First-principles data

The (10-1) surface plane of NbTa2C2 (C2/c) was studied in DFT (r2SCAN), where its surface energy equals 2.28 J m⁻². Within DFT (r2SCAN), the (10-1) surface plane of Lu6N5 (C2/m) is found to have a surface energy of 1.30 J m⁻². Within r²SCAN+rVV10, YSBr (Pmmn) is found to have an average volume per atom of 29.1 Å³ per atom. Within r²SCAN+rVV10, a Cd_i center in In3AgP2Te2 (P-4m2) is found to have a net cell magnetic moment change ΔM for one added Cd atom of 0.00 Bohr magnetons.